Simulation summary

formula, space group, method, result
Co4Pt4Ni, I4/mmm, SevenNet-0 (machine-learned potential), shear modulus (Hill average) 68.90 GPa; Young's modulus (Hill average) 187.4 GPa; elastic constant C11 342.1 GPa; elastic constant C12 143.6 GPa; elastic constant C13 194.7 GPa; elastic constant C33 264.9 GPa
triclinic C₅H₈BrIN₂OS, P-1, r2SCAN+D3(BJ), shear modulus (Hill average) 5.51 GPa; Young's modulus (Hill average) 14.36 GPa; Poisson's ratio (Hill average) 0.303
monoclinic Hg₂Pt₂Ga, C2/c, PET-OMat-S (machine-learned potential), shear modulus (Hill average) 23.90 GPa; Young's modulus (Hill average) 64.51 GPa; energy relative to the Immm structure 13.97 meV/atom; Poisson's ratio (Hill average) 0.349; longitudinal speed of sound in a polycrystal 2.675 km/s; transverse speed of sound in a polycrystal 1.287 km/s
Sc2TiO5, Cmcm, rigid-ion Morse (force field), shear modulus (Hill average) 70.68 GPa; Young's modulus (Hill average) 187.1 GPa; Poisson's ratio (Hill average) 0.324; longitudinal speed of sound in a polycrystal 8.734 km/s; transverse speed of sound in a polycrystal 4.460 km/s; elastic Debye temperature 637.3 K
orthorhombic MnPd₅, Amm2, PET-OMat-S (machine-learned potential), shear modulus (Hill average) 42.97 GPa; Young's modulus (Hill average) 116.7 GPa; Poisson's ratio (Hill average) 0.358; longitudinal speed of sound in a polycrystal 4.269 km/s; transverse speed of sound in a polycrystal 2.006 km/s; elastic Debye temperature 271.3 K
tetragonal MgFePd₆, P4/mmm, PET-OMat-S (machine-learned potential), shear modulus (Hill average) 49.47 GPa; Young's modulus (Hill average) 132.4 GPa; elastic constant C11 170.5 GPa; elastic constant C12 119.3 GPa; elastic constant C13 119.1 GPa; elastic constant C33 171.3 GPa
BaNiPb2, Cmcm, SevenNet-l3i5 (machine-learned potential), shear modulus (Hill average) 5.14 GPa; Young's modulus (Hill average) 14.83 GPa; Poisson's ratio (Hill average) 0.442; longitudinal speed of sound in a polycrystal 2.392 km/s; transverse speed of sound in a polycrystal 0.774 km/s; elastic Debye temperature 84.89 K
V3Nb2Al, P4/mmm, PET-OMat-S (machine-learned potential), shear modulus (Hill average) 24.14 GPa; Young's modulus (Hill average) 68.80 GPa; elastic constant C11 221.5 GPa; elastic constant C12 130.1 GPa; elastic constant C13 111.0 GPa; elastic constant C33 232.2 GPa
orthorhombic LaOsAl₄, Pmma, PET-OMat-S (machine-learned potential), shear modulus (Hill average) 52.08 GPa; Young's modulus (Hill average) 130.7 GPa; Poisson's ratio (Hill average) 0.255; longitudinal speed of sound in a polycrystal 5.065 km/s; transverse speed of sound in a polycrystal 2.905 km/s; elastic Debye temperature 356.3 K
monoclinic Cs₄PtO₄, C2/m, SevenNet-0 (machine-learned potential), shear modulus (Hill average) 11.77 GPa; Young's modulus (Hill average) 30.54 GPa; Poisson's ratio (Hill average) 0.297; longitudinal speed of sound in a polycrystal 2.704 km/s; transverse speed of sound in a polycrystal 1.453 km/s; elastic Debye temperature 162.7 K
monoclinic Hg₂Zn₃Se₃Te₂, Cm, Stillinger-Weber (force field), shear modulus (Hill average) 24.10 GPa; Young's modulus (Hill average) 63.97 GPa; Poisson's ratio (Hill average) 0.327; longitudinal speed of sound in a polycrystal 3.736 km/s; transverse speed of sound in a polycrystal 1.895 km/s; elastic Debye temperature 210.9 K
Ti2InN, R-3m, MACE-MPA-0 (machine-learned potential), shear modulus (Hill average) 73.46 GPa; Young's modulus (Hill average) 187.2 GPa; elastic constant C11 251.8 GPa; elastic constant C12 85.21 GPa; elastic constant C13 69.31 GPa; elastic constant C33 293.2 GPa